Calculated properties

VNaF$_3$ [R3c, #161]
functional: r2SCAN+U
density: 3.45 g/cm³
energy above competing phases: 12 meV/atom

LiEuCl3 [R3c]
functional: r2SCAN+rVV10
density: 3.76 g/cm³
energy above competing phases: 61 meV/atom
cohesive energy: 4.08 eV/atom